W(110) clean surface, reaction Cu(acac)2 → Cu(acac)* + acac* (dissociative adsorption), lateral cell area of 1.13 nm² by rev-vdW-DF2//r2SCAN+rVV10 (remark: r2SCAN+rVV10 missed its lab check on barriers; a higher saddle may lie on the way; a lower path may exist; crowded by its periodic images; the saddle covers only a later part of the step) -> forward reaction barrier from the adsorbed state 0.38 eV, ETS − E(separated reactants) -5.06 eV, effective energy barrier (largest climb from any state to any later state on the path) 0.38 eV
fluorinated bixbyite In2O3(111), with 10.1 F per nm², recoil ejection of F from the surface, kick along the outward normal to the F atom, which has 2 F-In bonds to the surface and lies 0.39 Å below the highest atom, 1.78 nm² cell at 0 K, one trajectory after a recoil of 5.52 eV by r2SCAN molecular dynamics -> restoring force on the fluorine atom at t = 7.39 fs 2.58 eV/Å, restoring force on the fluorine atom at t = 15.84 fs 2.56 eV/Å, restoring force on the fluorine atom at t = 24.3 fs 1.99 eV/Å, restoring force on the fluorine atom at t = 36.74 fs 1.09 eV/Å, restoring force on the fluorine atom at t = 51.71 fs 0.61 eV/Å, restoring force on the fluorine atom at t = 68.7 fs 0.24 eV/Å
clean a-Al2O3, ligand transfer O* + NbCl5 → O-NbCl4* + Cl*, which hands Cl to a top Al atom (originally bonded to 3 O), A = 1.11 nm² per surface cell by ωB97M-V//r2SCAN+rVV10 (remark: not checked against measurements; a higher saddle may lie on the way; a ligand has nearly transferred in the adsorbed state; one patch of a glass that a learned potential made) -> intrinsic barrier from the adsorbed state 0.79 eV
MoF6/hydroxylated m-HfO2(001), bridging OH density 7.6 nm⁻², molecular adsorption, coverage 0.95 nm⁻² by r2SCAN+rVV10 (remark: at best metastable, as a reacted form is lower in r2SCAN+rVV10) -> shortest F(adsorbate)-Hf(surface) bond length 2.16 Å, shortest Mo(adsorbate)-O(surface) bond length 1.88 Å, smallest H-acceptor separation among surface-donated O-H···F hydrogen bonds 1.66 Å, largest change in molybdenum-fluorine bond length on adsorption 0.280 Å
Si2N2O, lattice Si atom given an initial recoil energy, sinoite structure (c < b < a), 3 N and 1 O neighbours, 200-atom cell, 0 K, knock-on about 3° from [-100], 15° from a bonded-neighbour direction, line of flight 0.2 Å from the Si atom 3.1 Å ahead, one 27.1 eV recoil event by RPBE on r2SCAN geometries (remark: not checked against measurements) -> stored energy of the relaxed damage 8.22 eV
adsorbed Ru(CO)5 on the Al-terminated (100) surface of RuAl at a preadsorbed Al coverage of 14.9 atoms nm⁻², lateral cell area: 1.61 nm² by rev-vdW-DF2 (remark: an adsorbed state may be short-lived; the layer is metastable) -> net Bader charge of the adsorbate -6.61 e, work function change upon adsorption, ΔΦ 0.39 eV, largest harmonic frequency of the adsorbed species 1990 cm^-1
O vacancy with 2 H atoms added near the interface between HfO2 and Ge(001), d = 0.4 Å from interface 1 (upper Ge(001)/a-HfO2 interface) into amorphous HfO2 by TASK (remark: one site in one model; the passivant doesn't stay bonded at the defect; includes a wider rearrangement of the stack; the same calculation in HSE06 missed its lab check) -> Et − Ev (+2/0), Ge 0.38 eV
C(100)-(2×1):H diamond with one H per dimer C, etch step (*C)2(*CH)CH + HCl(g) → (*C)(*CH)CHCl + *CH (HCl breaking the C-C back bond), 1.01 nm² slab model by transition-state theory on RPBE//r2SCAN+rVV10 (remark: r2SCAN+rVV10 missed its lab check on barriers) -> log10(r/s⁻¹) for barrier crossing per vacant site from the gas at 1 Torr and 25 °C -71.9, log10(r/s⁻¹) for barrier crossing per vacant site from the gas at 1 Torr and 250 °C -39.9, log10(r/s⁻¹) for barrier crossing per vacant site from the gas at 1 Torr and 600 °C -22.9
amorphous SnO2, one Ne atom, at one cell's bottleneck, in a ring of 5 Sn and 5 O atoms, centred 1.67 Å from the nearest atom of the undisturbed glass, closest contact Ne to O 2.22 Å, at the transition state by r2SCAN+rVV10 (remark: a learned potential made the glass) -> atoms-in-molecules (AIM) charge on neon -0.06 e, maximum displacement d_max of any glass atom 0.58 Å, strain energy E_strain of the host glass 0.74 eV
Ta at the Σ5 (001) twist grain boundary in fcc Cu, substituting for Cu, 1.56 solute atoms per nm² by LAK + Landauer transport (remark: the same calculation in r2SCAN missed its lab check on pure metals' clean boundaries; may not be converged) -> impurity-induced excess boundary resistance (resistance × area) 0.359 fΩ m², AR 0.516 fΩ m², mean electron reflectivity 36.3 %, Landauer conductance divided by cross-sectional area 0.7037 ×10¹⁵ S/m²
bare TiC(100), ordered monolayer of the amine C8H19N (R-NH2 → RNH2*, R = octyl), 3.57 molecules per nm², 1 per cell by rev-vdW-DF2 (remark: not checked against measurements) -> ΔE_rxn per molecule (vs uncoated surface + gas, negative if favourable) -1.47 eV, reaction energy per unit area relative to the uncoated surface and gas-phase molecules (negative = favorable) -5.2 eV/nm², bare-substrate work function 4.68 eV
gaseous SeCl(OSiMe3), name: chloro(trimethylsiloxo)selenium by ωB97M-V//ωB97X-D3(BJ) -> Se 4p contribution to the orbital from which the electron is removed in vertical ionisation 74 %, Cl 3p contribution to the orbital from which the electron is removed in vertical ionisation 14 %, O 2p contribution to the orbital from which the electron is removed in vertical ionisation 10 %, RMS radius of the vertically ionized orbital 1.6 Å
NbAl3 in I4/mmm, Cl migration by the interstitial mechanism by RPBE on rescaled r2SCAN geometries (remark: not checked against measurements) -> classical energy barrier to three-dimensional migration (no ZPE) 0.92 eV, Em for 3D diffusion (incl. r2SCAN ZPE) 0.92 eV
F on O's site in amorphous Ga-Zn oxide (Ga:Zn = 1:2), at an O site originally bonded to Ga at 1.86 Å, Ga at 1.88 Å, Zn at 1.96 Å by DFT-r2SCAN (remark: a learned potential made the glass; not checked against measurements; one site in one model) -> energy of reaction of ½F2 with the oxygen vacancy of charge 0 to give a filled site of charge +1 (Fermi level at the bottom of the conduction band, negative if energetically favourable) -4.69 eV, energy of reaction of ½F2 with the oxygen vacancy of charge +2 to give a filled site of charge +1 (Fermi level at the bottom of the conduction band, negative if energetically favourable) -5.17 eV
GaP, Ge interstitial (Ge(i)), lowest-energy structure on the migration pathway by DFT-r2SCAN (remark: a rival form or path lies close; not checked against measurements) -> relaxation volume of the defect with charge +2, electron chemical potential at the VBM 25.3 Å³, Ω_rel for q = +2 with EF at the conduction-band minimum 19.2 Å³
amorphous GaZnO_x (Ga/Zn = 2/1), O atom (bonded to 2 Ga and 1 Zn at 1.81 to 1.95 Å) (the lower in coupling of 2 such), defect-free quenched configuration #7 by HSE06 on r2SCAN geometries (remark: such values missed their lab check; a learned potential made the glass) -> nuclear quadrupole coupling constant C_Q of ¹⁷O 4.92 MHz